DFT results

compound  system  functional  remark  transition level above valence band of amorphous In3GaZn2O8 (+1/0) [eV]
defect complex of an oxygen vacancy and an added sulfur atom near the a-HfO2/a-In3GaZn2O8 heterointerface  0.1 Å into the amorphous HfO2 from interface 1  r²SCAN  one site in one model; a metastable level in HSE06; the glass itself may hold the carrier; the same calculation in HSE06 missed its lab check  0.15